First-principles data

* TiCu (P-6m2, hexagonal), -0.8% (0001) biaxial strain: EAM (force field) (remark: doubtful: it relaxed to a cell whose proportions differ from the given one's by over 8%) energy relative to the unstrained cell 1.224 meV/atom, mean in-plane stress, positive in tension -1.655 GPa